Calculated properties

We ran r2SCAN+rVV10 on the band of the bend of SiH bonded to three Si (6 modes per cell) at the reacting site before the step Cl* + H* → HCl(g) (at two bonded surface atoms (Si-Cl and Si-H)) on otherwise H-covered Si(110) (1.3 nm² cell) and found that its intensity-weighted ⟨ν̃_harm⟩ is 627 1/cm and its harmonic vibrational frequency upon H-to-D isotopic substitution is 462 1/cm.

We ran r2SCAN+rVV10 on a gain peak (mostly the N-H stretch of hydrogen-bonded NH2 bonded to Si) in the infrared difference spectrum (after less before, reacting groups only, field normal to the surface, 20 cm-1 line width) of the step N-H* + Hf(NMe2)4 → N-Hf(NMe2)3* + HNMe2 on β-Si3N4(0001) with 6.0 NH2 and 6.0 NH per nm² (1.5 nm² cell) (remark: such values missed their lab check in r2SCAN+rVV10; the product may have lower forms) and found that its harmonic vibrational wavenumber ν̃ is 3385 1/cm.

When the reaction Ru(C2H5)Cp(CO)2* → Ru(C2H5)Cp(CO)* + CO* on Ru(0001) is calculated with harmonic transition-state theory on optB88-vdW//rev-vdW-DF2 (remark: the same calculation in rev-vdW-DF2 missed its lab check on barriers), the log10 of the forward rate coefficient in s⁻¹ at 200 °C is 13.0, the log10 of the forward rate coefficient in s⁻¹ at 300 °C is 13.1, the log10 of the forward rate coefficient in s⁻¹ at 400 °C is 13.1, the 300 °C reverse rate constant per site at unit coverages, log10(k/s⁻¹) is 6.4 and the log₁₀ of the surface reaction probability per collision from the gas phase at 300 °C is 0.0.

We ran scalar-relativistic r2SCAN on an isolated pair of neutral Be and Mg atoms (lowest electronic state found) and found that its highest occupied one-electron energy level at an internuclear separation of 0.05 Å is -8.15 eV, its highest occupied one-electron energy level at an internuclear separation of 0.07 Å is -8.00 eV, its highest occupied one-electron energy level at an internuclear separation of 0.1 Å is -7.61 eV, its highest occupied one-electron energy level at an internuclear separation of 0.125 Å is -7.44 eV, its highest occupied one-electron energy level at an internuclear separation of 0.15 Å is -7.02 eV and its highest occupied one-electron energy level at an internuclear separation of 0.2 Å is -6.50 eV.

When In substituting for one Rh atom at a depth of 2.3 Å in Al/Rh-terminated RhAl(110) is calculated with r2SCAN+rVV10 on rescaled rev-vdW-DF2 geometries (remark: the same calculation in rev-vdW-DF2 missed its lab check on pure metals; metastable, as a structure with a displaced host atom lies over 1 eV lower), the substitution energy E_sub with InH3 gas minus 3/2 H2 as the In reservoir and solid Rh as the Rh reservoir is 1.07 eV and the segregation energy E_seg with respect to the same type of site at a depth of 4.3 Å (negative if this site is favoured) is -0.98 eV.

When CH3NHCHCH(ads) → CH3NCHCH(ads) + H(ads) on CoSi(100) with mixed Co/Si termination is calculated with rev-vdW-DF2 (remark: this method missed its lab check), the intrinsic activation energy of the surface step, from the adsorbed reactant is 0.78 eV.

We ran scalar-relativistic CCSD(T) on a free pair of neutral magnesium and copper atoms (lowest electronic state found, head-on collision, vs. center-of-mass energy) (remark: not checked against measurements) and found that its internuclear separation at closest approach for E = 1000 eV is 0.4402 Å and its internuclear separation at closest approach for E = 3000 eV is 0.2909 Å.

We ran scalar-relativistic ωB97M-V on a free pair of neutral zinc and strontium atoms (vs. E_cm, classical scattering on the repulsive part of V(r), lowest state found) (remark: not checked against measurements) and found that its momentum-transfer cross section at 100 eV is 4.11 Å², its momentum-transfer cross section at 300 eV is 2.49 Å², its momentum-transfer cross section at 1000 eV is 1.39 Å² and its momentum-transfer cross section at 3000 eV is 0.730 Å².